crystal	symmetry	case	method	remark	result
PuIn2	Cmmm	+2.25% biaxial strain in the (100) plane	DFT-PBEsol	not the ground state	longest distance from Pu to its first shell of neighbours 3.409 Å; strain normal to the (100) plane -1.740 %
PuCoC2	Amm2	+2.25% biaxial strain in the (001) plane	DFT-PBEsol	-	longest distance from Pu to its first shell of neighbours 3.000 Å; strain normal to the (001) plane -1.996 %
orthorhombic PuGe	Pnma	biaxial ε_∥ = +0.5%, (100) plane	DFT-PBEsol	-	longest distance from Pu to its first shell of neighbours 3.395 Å; strain normal to the (100) plane -0.503 %